Simulation summary

Ti2PdZn (F-43m), In substituting for Zn, 1 in 8
functional: DFT-HSE06
substitution energy: -0.47 eV